Simulation summary

Compound & Space group & Theory & Density of states within about 0.4 eV of the Fermi level [states/eV per atom] \\
\hline
Au2In2Bi & P-3m1 & rMS-RPBEl & 0.403 \\